Calculated properties

The initial uptake of MoCl5 after the inhibitor butanal (100 Pa; a full layer wherever it stays) on bare TiN(100) versus amorphous SiO2 with 4.1 OH per nm² (precursor at 10 Pa) was studied in transition-state theory on r2SCAN+rVV10 (no better than guessing on published processes) (remark: this method missed its lab check on sticking probabilities; first steps on ideal surfaces, not a film's selectivity; one patch of a glass that a learned potential made; the limits are for a further step that takes 1 s or no time; the slab has a lower form; this approach missed its lab check on selectivity; uptake on SiO2 may be too low; uptake on TiN(100) is rough), where its lower limit of log10 of the uptake rate on TiN(100) over that on SiO2 at 250 °C equals -6.1, its lower limit of log10 of the uptake rate on TiN(100) over that on SiO2 at 400 °C equals -4.8, its lower limit of log10 of the uptake rate on TiN(100) over that on SiO2 at 550 °C equals -4.0, its upper end of the estimated range of log10 of the TiN(100)-to-SiO2 uptake rate ratio at 250 °C equals 1.0, its upper end of the estimated range of log10 of the TiN(100)-to-SiO2 uptake rate ratio at 400 °C equals 1.7 and its upper end of the estimated range of log10 of the TiN(100)-to-SiO2 uptake rate ratio at 550 °C equals 1.6.